DFT results

YCr2Si2 (I4/mmm), (001) surface, ending in Y over Si | r2SCAN | work function 2.81 eV
TbZnSn (P6_3/mmc, No. 194), (0001) slab, terminated by Tb over Zn | r2SCAN | work function 3.10 eV
CaPt5 (P6/mmm, No. 191), (10-10) slab, terminated by Pt over 2 Pt | r2SCAN | work function 5.76 eV
Sc6CP2Se3 (C2/m, No. 12), (100) slab, terminated by ScPSe over Sc | r2SCAN | work function 3.56 eV
La8Ge3Se5 (R-3m, No. 166), (10-11) slab, terminated by GeSe (out of GeSe3) over 4 La | r2SCAN+rVV10 | work function 4.38 eV
osmium(IV) bromide (Pbca, No. 61), (010) slab, terminated by half a layer of Br over half a layer of Br and Os | r2SCAN+rVV10 | work function 5.94 eV
YRhSi (Pnma, No. 62), (100) slab, terminated by Rh over Si | r2SCAN | work function 4.99 eV
TmIr3B2 (P6/mmm, No. 191), (0001) slab, terminated by half a layer of TmB2 over 3 Ir | r2SCAN | work function 3.42 eV
MnCo3Ga2 (Cmmm, No. 65), (110) slab, terminated by half a layer of Co over Ga, Co and Mn | r2SCAN | work function 4.25 eV
Sr3TiRuO7 (I4mm, No. 107), (103) slab, terminated by TiO over O | r2SCAN | work function 3.12 eV
Ta5As4 (I4/m), (100) surface, ending in As over Ta | r2SCAN | work function 3.81 eV
ordered Sr0.5Ca0.5PdSn2 (Amm2, No. 38), (100) slab, terminated by half a layer of Sn over SrPd | r2SCAN | work function 3.59 eV
Mo3Pd2N (P4_132, No. 213), (110) slab, terminated by 2 Mo over 2 Pd | r2SCAN | work function 4.41 eV
Ba3ZrRuO7 (I4mm), (103) surface, ending in O over Ba and ZrO | r2SCAN | work function 2.15 eV
Hf2AlN (R-3m, No. 166), (0001) slab, terminated by Hf over N | r2SCAN | work function 4.62 eV
Ba2BiSb2 (Immm, No. 71), (011) slab, terminated by Sb over Ba | r2SCAN+rVV10 | work function 3.27 eV
LiCo2Ge (Fm-3m), (100) surface, ending in 2 Co over LiGe | r2SCAN | work function 4.53 eV
Cr5Al8 (R3m), (02-21) surface, ending in Cr over CrAl2 | r2SCAN | work function 4.08 eV
LaRh3B (Pm-3m, No. 221), (110) slab, terminated by half a layer of Rh over LaRhB | r2SCAN | work function 3.64 eV
Ca5Rh2 (C2/c), (001) surface, ending in half a plane of Ca over Ca and CaRh | r2SCAN | work function 2.69 eV
Ba2NbO4 (I4/mmm, No. 139), (103) slab, terminated by O over O and Ba | r2SCAN | work function 3.36 eV
Ti3SiO (Cmcm), (010) surface, ending in 2 Ti over Si | r2SCAN | work function 3.72 eV
Ba2LaFe3O9 (P-3m1), (10-11) surface, ending in FeO2 over LaO, FeO2 and BaO | r2SCAN | work function 4.35 eV
BaGaN (C2/m, No. 12), (11-2) slab, terminated by Ga over Ba2N2 | r2SCAN | work function 2.41 eV
Li13Sn5 (P-3m1, No. 164), (10-10) slab, terminated by Li4Sn2 over Li5Sn | r2SCAN | work function 3.48 eV
La2Al2Ge (Cmcm, No. 63), (001) slab, terminated by La2Al2Ge over La2Al2Ge | r2SCAN | work function 3.45 eV
Ni3Cu (C2/m, No. 12), (20-1) slab, terminated by Ni over Ni and Ni | r2SCAN | work function 4.63 eV
NdAu2Ge2 (I4/mmm, No. 139), (101) slab, terminated by half a layer of Nd over Au | r2SCAN | work function 3.30 eV
Ba5Mg2 (Ibam, No. 72), (110) slab, terminated by Ba over Mg | r2SCAN | work function 2.34 eV
niobium(IV) oxide (P2_1/c, No. 14), (100) slab, terminated by O over Nb | r2SCAN | work function 4.64 eV
Sc6In2O (Fm-3m, No. 225), (110) slab, terminated by Sc2In2O over 4 Sc | r2SCAN | work function 3.51 eV
IrIn2 (Fddd), (011) surface, ending in In over Ir | r2SCAN | work function 4.33 eV